Zn2FeAl3O8 [R-3m] by r2SCAN+U shifted to the HSE06 gap → zero-frequency electronic refractive index 1.86, ion-clamped dielectric constant 3.45, index of refraction n for 589 nm light 1.89, Δn (long-wavelength limit) 0.066, Δn at 589 nm 0.075, Abbe number 33
WP5O15 [P21/m] by r2SCAN+U+rVV10 shifted to the HSE06 gap → zero-frequency electronic refractive index 1.69, ion-clamped dielectric constant 2.87, index of refraction n for 589 nm light 1.73, Δn (long-wavelength limit) 0.140, Δn at 589 nm 0.181, energy at which direct absorption first reaches 1 per micrometre 2.88 eV
ordered ZnTe0.5Se0.5 [Cm] by r2SCAN+rVV10 shifted to the HSE06 gap → zero-frequency electronic refractive index 2.62, ion-clamped dielectric constant 6.86, index of refraction n for 589 nm light 2.88, Δn (long-wavelength limit) 0.005, Δn at 589 nm 0.039, energy at which direct absorption first reaches 1 per micrometre 2.27 eV
KLiHfO3 [Cmcm] by r2SCAN shifted to the HSE06 gap → zero-frequency electronic refractive index 1.80, ion-clamped dielectric constant 3.23, index of refraction n for 589 nm light 1.82, Δn (long-wavelength limit) 0.116, Δn at 589 nm 0.125, Abbe number 46
Rb2PdCl4 [P4/mmm] by r2SCAN+rVV10 shifted to the HSE06 gap → zero-frequency electronic refractive index 1.70, ion-clamped dielectric constant 2.88, index of refraction n for 589 nm light 1.73, Δn (long-wavelength limit) 0.178, Δn at 589 nm 0.205, Abbe number 27; vs experimental value: refractive index = 1.533 (at 589 nm, along c)
Ce2SnBr8 [C2/m] by r2SCAN+rVV10 shifted to the HSE06 gap → zero-frequency electronic refractive index 1.98, ion-clamped dielectric constant 3.92, index of refraction n for 589 nm light 2.03, Δn (long-wavelength limit) 0.134, Δn at 589 nm 0.155, Abbe number 27
Fe2PuCl8 [C2/m] by r2SCAN+U+rVV10 shifted to the HSE06 gap → zero-frequency electronic refractive index 2.46, ion-clamped dielectric constant 6.04, index of refraction n for 589 nm light 1.81, Δn (long-wavelength limit) 1.349, Δn at 589 nm 0.367, energy at which direct absorption first reaches 1 per micrometre 0.66 eV
LaAgOS [P4/nmm] by r2SCAN shifted to the HSE06 gap → zero-frequency electronic refractive index 2.46, ion-clamped dielectric constant 6.04, index of refraction n for 589 nm light 2.62, Δn (long-wavelength limit) 0.006, Δn at 589 nm 0.007, energy at which direct absorption first reaches 1 per micrometre 2.42 eV